According to r2SCAN+rVV10//rev-vdW-DF2, the surface reaction TiI₄* + AlH₃* → AlH₃I* + TiI₃* on the Al-terminated γ-TiAl(110) surface (remark: the same calculation in rev-vdW-DF2 missed its lab check; the energy of spin polarization is rev-vdW-DF2's; an adsorbed state has a lower form, perhaps behind a barrier; only an estimate, as no saddle converged; the slab's lower magnetic state isn't used; further bonds break past the saddle; the top lies below the separated reactants or products) has an activation barrier from the separately adsorbed reactants of -0.09 eV. According to HSE06 ΔSCF on r2SCAN+rVV10 geometries, a surface Hf atom (bonded to 6 O, and to Cl of the adsorbate; 1.1 Å below the adsorbate-free surface's top heavy atom) beside reacted TiCl4 (split into Cl3Ti (on Hf and O) and Cl (on Hf)) on clean (001)-oriented monoclinic HfO₂ surface (at a coverage of 0.95/nm²) (remark: its lab check passed, but had no case like this; the surface is metastable, as it has a lower form; its calibration, in a metal, may not carry over; other products may be lower; less sure for a transition metal in a compound) has a core-level Hf 4f7/2 binding energy (from the vacuum level of the adsorbate-free surface, calibrated to one measured line) of 21.94 eV. According to ωB97X-D3(BJ), gaseous VS⁻ (triplet, anion of: vanadium monosulfide) (remark: a ground state's spin is unsure) has a V-S distance of 2.109 Å. According to ωB97M-V//ωB97X-D3(BJ), gaseous MoCpMe(CO) (name: carbonyl(cyclopentadienyl)(methyl)molybdenum) (remark: a ground state's spin is unsure) has a Mo 4d share of the orbital emptied by vertical ionization of 69 %, a C 2p share of the orbital emptied by vertical ionization of 19 %, a O 2p share of the orbital emptied by vertical ionization of 10 % and a root-mean-square radius of the orbital emptied by vertical ionization of 1.7 Å. According to HSE06 on r2SCAN geometries, an O atom (bonded to 2 In, 1 Ga and 1 Zn; 3.18 Å from the defect) at an O vacancy (charge +2; the missing O was bonded to 1 In, 1 Ga and 1 Zn; nearest metals Zn at 2.3 Å, Zn at 2.8 Å, Ga at 3.0 Å, Ga at 3.0 Å and In at 3.2 Å) in a-InGaZnO₄ (cooling rate 3 K/ps) (remark: such values missed their lab check; a learned potential made the glass) has a quadrupole coupling C_Q of ¹⁷O of -2.47 MHz. According to r2SCAN+rVV10, the reaction C3H7O* → C3H6 + O* + H* at a full inhibitor layer of isopropanol (bound by iPrOH → C3H7O* + ½ H2; 3.8 per nm²) on bare Ru(0001) slab (1.57 nm² periodic slab model) (remark: this method missed its lab check on layers' densities and losses; the saddle may be that of another motion) has an activation barrier of 1.24 eV. At the r2SCAN ΔSCF level, carbon-site fluorine next to the silicon vacancy in 4H-SiC (4H polytype, charge -1, on the Si site with 4 C at 1.88 to 1.89 Å and the C site with 4 Si at 1.88 to 1.90 Å, atom: F with 3 Si at 1.91 to 2.36 Å, part of the defect) (remark: such values missed their lab check, which had only other elements; less sure, as charge may have moved towards the hole) shows a core-level F 1s binding-energy shift (relative to F on C's site at charge +1) of -0.43 eV and a final-state (screening) part of the F 1s shift (relative to F on C's site at charge +1) of -0.31 eV. According to PBEsol + Landauer transport, interstitial B at the Σ9(221)[11̄0] STGB in CsCl-type RuAl (solute coverage 3.75 atoms/nm²) (remark: the same calculation in r2SCAN missed its lab check on pure metals' clean boundaries; may not be converged) has a specific resistance added to the clean boundary's of 0.287 fΩ m², a specific resistance of 1.11 fΩ m², a mean electron reflection probability of 60.4 % and a Landauer conductance per area of 0.5462 ×10¹⁵ S/m². According to r2SCAN meta-GGA, an O atom (bonded to 4 In at 2.13 to 2.50 Å) (the lower in coupling of 2 such) in amorphous In2O3 (defect-free, quenched sample 1) (remark: such values missed their lab check; a learned potential made the glass) has a quadrupole coupling C_Q of ¹⁷O of 1.32 MHz and a field-gradient asymmetry η of 0.57. At the ωB97M-V//ωB97X-D3(BJ) level, gaseous IrI2⁺ (cation of: iridium diiodide) (remark: a ground state's spin is unsure) shows a ground-state spin multiplicity of 3. According to harmonic transition-state theory on rev-vdW-DF2, the reaction Al(acac)(CH3)* → Al(acac)* + CH3* on Al/Rh-terminated RhAl(110) (acac: acetylacetonate) (remark: this method missed its lab check on barriers) has a log10 of the forward rate constant in s⁻¹ (200 °C) of 2.7, a log10 of the forward rate constant in s⁻¹ (300 °C) of 4.8, a log10 of the forward rate constant in s⁻¹ (400 °C) of 6.4 and a log10 of the backward rate constant in s⁻¹ (300 °C, per site at unit coverages) of 5.7. According to r2SCAN+rVV10, a free-standing (100)-cut membrane of rutile-structured SnO₂ (P42/mnm) comprising 4 cationic layers (clean surface) (remark: not checked against measurements) has a surface energy (mean of both faces) of 1.68 J/m2, an energy relative to the bulk rutile (P42/mnm) phase of 795.7 meV per cation and a magnitude of the difference between its faces' vacuum levels of 0.01 eV. According to rev-vdW-DF2, the surface reaction SiH₂_ads → SiH_ads + H_ads on single-crystal Cu(111) (remark: not checked against measurements) has a reaction energy (each species adsorbed separately) of -0.03 eV. At the ωB97M-V/SMD//B3LYP-D4 with no outer waters level, aqueous [VO2(C2H4NO2)(H2O)] (distorted trigonal bipyramidal, singlet, ligand bound by 1 amine N and 1 carboxyl O; ligand, in any protonation state: glycinate) shows a HOMO energy of -10.543 eV, a LUMO energy (may be a diffuse state) of -0.144 eV, a continuum solvation energy of -139.6 kJ/mol and a dipole moment of 3.20 D. At the r2SCAN on r2SCAN+rVV10 geometries level, a C atom (in C8H21HfN2O; bonded to 3 H and C; one of 4 alike) of the adsorbed product of the step O-Hf(NEt2)3* + H2O → O-Hf(NEt2)2(OH)* + HNEt2 (earlier: Hf(NEt2)4 binds at O-H and loses NEt2 as HNEt2) on α-cristobalite SiO2(101) with 4.9 single silanols per nm² (coverage 0.61 per nm²) (remark: the product may have lower forms) shows a Bader charge of C (ground state) of 0.05 e, a Bader charge of C (with the core hole, counting its charge) of -1.10 e, an adsorbate's gain of Bader electrons with the core hole (which overstates the charge transfer) of 0.08 and a range of the initial-state C 1s shifts over the like atoms (highest less lowest) of 0.49 eV. According to PBEsol ΔSCF on r2SCAN+rVV10 geometries, a C atom (bonded to 2 C and N) of intact adsorbed aniline on bare MgO(100) surface (at a coverage of 0.71/nm²) has a core-level C 1s binding energy (from the vacuum level of the adsorbate-free surface, calibrated to one measured line) of 291.02 eV. According to DD-r2SCAN, interstitial C in beta-Ga2O3 (space group C2/m) (net spin 0 μB at charge +2 and 1 μB at charge +1) (remark: one charge is never the lowest (negative U); such values missed their lab check) has a relaxation energy (charge +2, from the geometry of charge +1) of 1.55 eV, a Huang Rhys factor (charge +2, from the geometry of charge +1) of 33, an effective phonon energy (charge +2, along the +2/+1 configuration coordinate) of 43 meV and an effective phonon energy (charge +1, along the +2/+1 configuration coordinate) of 44 meV. At the transition-state theory on optB88-vdW//r2SCAN+rVV10 level, RuO4 adsorbed on a full inhibitor layer of 2,2,6,6-tetramethyl-3,5-heptanedione (enol) (bound by Hthd + NH2* → C11H19O2* + NH3; 1.7 per nm²) on amorphous Si3N4 with 4.3 NH2 and 4.3 NH per nm² (1.16 nm² cell, gas at 10 Pa) (remark: not checked against measurements; its electronic state is in doubt; one patch of a glass that a learned potential made; the slab has a lower form; with estimated vibrations) shows a log10 of the equilibrium fractional coverage by the intact molecule, ignoring reactions (250 °C) of -5.8. According to r2SCAN+rVV10//rev-vdW-DF2, an adlayer of NbCp on Si-terminated NbSi2(10-12) (periodic surface cell of 1.53 square nanometres) (remark: not checked against measurements; the surface itself rearranges; may be too high, as it was run without spin; may be far too high, as forms that rebuild the surface were set aside) has a mean formation energy per adsorbate (3.3 per nm², against Nb(s), CH4(g) and H2(g)) of 4.34 eV and a mean formation energy per adsorbate (3.9 per nm², against Nb(s), CH4(g) and H2(g)) of 4.60 eV. According to r2SCAN+rVV10 on rescaled r2SCAN geometries, interstitial oxygen in trigonal Ni₂Al₃ (space group P3̄m1, #164) (in equilibrium with H₂O and H₂ at 1 bar each, compound phases excluded) (remark: not checked against measurements; beyond the dilute limit, so only a formal value) has a log10 of the solubility in O atoms per host atom (100 °C) of 3.9, a log10 of the solubility in O atoms per host atom (400 °C) of 1.5 and a log10 of the solubility in O atoms per host atom (800 °C) of 0.5. At the r2SCAN + T-matrix and Boltzmann transport level, aluminum-site tantalum in zinc-blende AlP (space group F4̄3m, #216) (charge q = 0, 2S = 2, n_def = 1×10²⁰ cm⁻³) (remark: this method missed its lab check; leaves out scattering by the defect's spin or reorientation) shows a reduction of the lattice thermal conductivity at 300 K of 63 % and an added thermal resistivity at 300 K of 16 m K/kW. At the RPBE//rev-vdW-DF2 level, the surface reaction WF₃_ads → WF₂_ads + F_ads on single-crystal W(110) shows an activation barrier from the adsorbed reactant of 0.59 eV. At the PBE0-D3(BJ) on r2SCAN+rVV10 geometries level, the reaction Si-C + NH3 → Si-NH2 + H-C of one molecule with one Si-C bond in hydrogenated amorphous silicon carbide (a-SiC:H, 42 at.% H, Si₄₀C₄₄H₆₀ cell) (one representative site: d(Si–C) = 1.9 Å, attacked Si neighbors 4 C, leaving C neighbors 2 H + 2 Si, ∠Si–C–X = 106°, 108°, 109° from this bond) (remark: not checked against measurements; the glass is a bond-switching model) shows an energy of the molecule beside the bond before it reacts (relative to the free gas and the empty glass) of -0.04 eV. According to PBE0-D3(BJ)//ωB97X-D3(BJ), the gas-phase dissociative ionization e⁻ + ZnCl(NMe2) → Zn(NMe2) + Cl⁺ + 2 e⁻ (remark: not checked against measurements) has a thermochemical threshold energy at 0 K of 17.50 eV. According to RPBE//PBE0-D3(BJ), the gas-phase reaction Co(acac)3 → Co(acac)2 + acac (acac: acetylacetonate) (remark: not checked against measurements) has a reaction enthalpy at 298 K of 169.3 kJ/mol. According to CCSD(T)//PBE0-D3(BJ), the gas-phase reaction CoO → Co + O (remark: not checked against measurements; a large T1 diagnostic; the program warned about an electronic state) has a reaction enthalpy at 298 K of 376.3 kJ/mol. According to ωB97M-V//ωB97X-D3(BJ), the dissociation of gaseous NbF₅(CO)⁻ into NbF₅⁻ and CO (remark: not checked against measurements) has a dissociation energy at 0 K of 0.45 eV. According to DD-RSH-CAM, germanium-site antimony in orthorhombic GeSe (remark: this method missed its lab check) has a highest stable charge of 1 e and a lowest stable charge of -1 e. At the r2SCAN+rVV10 level, a freestanding ZrO₂ membrane with (100) faces and 8 cation layers, derived from the tetragonal P42/nmc polymorph (indices based on a 3.6 × 3.6 × 5.2 Å unit cell, 2×1 in-plane supercell, no adsorbates) (remark: not checked against measurements; the film left that phase as it relaxed, and what it became depends on the search) shows a spacing between cation layers 1 and 2 (counted from the surface, mean of both faces) of 1.169 Å, a spacing between cation layers 2 and 3 (counted from the surface, mean of both faces) of 2.476 Å, a spacing between cation layers 3 and 4 (counted from the surface, mean of both faces) of 1.329 Å and a spacing between cation layers 4 and 5 (counted from the surface, mean of both faces) of 2.355 Å. At the r2SCAN-D4//ωB97X-D3(BJ) level, the gas-phase dissociation iPr-amd → (CH3)2CHNCNCH(CH3)2 + CH3 (parent molecule: the neutral radical of the N,N'-diisopropylacetamidinato ligand) (remark: not checked against measurements) shows a bond dissociation energy at 0 K of 0.96 eV. At the PBE0-D3(BJ) on r2SCAN+rVV10 geometries level, one Ne atom in amorphous Si₄₀O₄₀N₁₈C₁₀H₁₄ cell representing SiOCN with 11 at.% H (site of lowest insertion energy in one supercell, nearest atom of the unperturbed glass 2.57 Å from its center, tightest contact Ne–H 2.57 Å) (remark: not checked against measurements; the glass is a bond-switching model) shows a solution energy (from the free gas, negative if bound) of -0.09 eV. At the r2SCAN meta-GGA level, cubic Rh (space group Fm3̄m, #225) (relaxed [111] tensile loading at a fixed hydrostatic pressure of 8 GPa, with the pressurized crystal as the stress and strain reference) (remark: not checked against measurements; run without spin, though a magnetic state lies lower at the highest stress; approximate; only a few wavevectors were tested) shows a true stress at the first instability (by a soft phonon) of 35.1 GPa and an engineering tensile strain at the first instability of 9.4 %.